Simulation summary

Q: What does DFT-HSE06 give for a pair made of sulfur on the nitrogen site and iron on the gallium site ($\mathrm{S_{N}}$–$\mathrm{Fe_{Ga}}$) in α-gallium(III) nitride (charge +1, spin 5/2, about C3v symmetry, nucleus: N with 4 Ga at 1.96 to 1.98 Å, 2.79 Å from the atom with the most spin)?
A: The principal ¹⁴N hyperfine value (smallest in size) is 0.95 MHz, the principal ¹⁴N hyperfine value (middle in size) is 0.95 MHz, the principal ¹⁴N hyperfine value (largest in size) is 2.23 MHz and the core-polarization part of the isotropic ¹⁴N hyperfine coupling is -0.24 MHz.

Task: estimate the DFT-HSE06 result for a pair made of oxygen on the nitrogen site and germanium on the aluminum site ($\mathrm{O_{N}}$–$\mathrm{Ge_{Al}}$) in 2H-aluminum nitride (charge +1, spin 1/2, about Cs symmetry, nucleus: N with 1 Ge at 1.90 Å and 3 Al at 1.90 to 1.93 Å, 1.9 Å from the atom with the most spin) (remark: this charge is never the stable one).
Answer: principal ¹⁴N hyperfine value (smallest in size) 24.0 MHz, principal ¹⁴N hyperfine value (middle in size) 24.2 MHz, principal ¹⁴N hyperfine value (largest in size) 40.4 MHz and core-polarization part of the isotropic ¹⁴N hyperfine coupling -4.82 MHz